First-principles data

Compound	Space group	Method	Result	lab value
Li8GdCu	P4/mmm	r²SCAN	D_calc 2.22 g/cm³; signed distance to the hull of all other phases (positive above) 52 meV/atom; cohesion energy 2.04 eV per atom; DOS at the Fermi level 0.48 per eV per atom	-
GeSb2O6	P312	GGA-PBE	D_calc 5.94 g/cm³; signed distance to the hull of all other phases (positive above) 40 meV/atom; cohesion energy 4.46 eV per atom	-
MgAlCr₂O₆	No. 146	GGA-PBE	D_calc 4.36 g/cm³; signed distance to the hull of all other phases (positive above) 58 meV/atom; cohesion energy 5.52 eV per atom	-
La₂O₂F	No. 129	r2SCAN+rVV10	D_calc 5.44 g/cm³; signed distance to the hull of all other phases (positive above) 28 meV/atom; cohesion energy 6.75 eV per atom; DOS at the Fermi level 0.23 per eV per atom	-
K₄CoNiP₄	No. 12	r2SCAN+rVV10	D_calc 2.77 g/cm³; cohesion energy 3.29 eV per atom	-
Th(SO₄)₂	No. 119	r²SCAN	D_calc 4.74 g/cm³; cohesion energy 5.36 eV per atom	Th(SO4)2 (phase not stated): density = 4.225 g/cm³ (290 K)
vacancy-ordered double perovskite potassium hexachloropalladate	-	r2SCAN+rVV10	D_calc 2.96 g/cm³; signed distance to the hull of all other phases (positive above) -117 meV/atom; cohesion energy 3.04 eV per atom	-
GdGaAl	No. 187	r²SCAN	D_calc 6.45 g/cm³; signed distance to the hull of all other phases (positive above) 28 meV/atom; cohesion energy 4.11 eV per atom; DOS at the Fermi level 0.41 per eV per atom	-
disodium metasilicate	No. 12	r²SCAN	D_calc 3.57 g/cm³; signed distance to the hull of all other phases (positive above) 241 meV/atom; cohesion energy 4.87 eV per atom	Na2SiO3 (Cmc21): density = 2.614 g/cm³
YCo2Ge2	I4/mmm	r²SCAN	D_calc 7.53 g/cm³	-
K₂PtP₂	No. 63	GGA-PBE	D_calc 4.36 g/cm³; cohesion energy 3.19 eV per atom; DOS at the Fermi level 0.68 per eV per atom	-
Tm₂BeSiO₆	No. 14	GGA-PBE	D_calc 8.29 g/cm³; signed distance to the hull of all other phases (positive above) 224 meV/atom	-
uranium diarsenide	No. 129	r²SCAN	D_calc 9.80 g/cm³; signed distance to the hull of all other phases (positive above) -50 meV/atom; cohesion energy 4.62 eV per atom; DOS at the Fermi level 0.46 per eV per atom	-
Lu₂Ni₁₄As₃	No. 166	r²SCAN	D_calc 9.86 g/cm³; signed distance to the hull of all other phases (positive above) 72 meV/atom; cohesion energy 4.67 eV per atom; DOS at the Fermi level 0.55 per eV per atom	-
RbCuF₄	No. 59	r²SCAN	D_calc 4.34 g/cm³; signed distance to the hull of all other phases (positive above) -21 meV/atom; cohesion energy 3.56 eV per atom	-
LiNiN	P-6m2	GGA-PBE	D_calc 3.38 g/cm³; signed distance to the hull of all other phases (positive above) 212 meV/atom; cohesion energy 3.94 eV per atom; DOS at the Fermi level 0.50 per eV per atom	-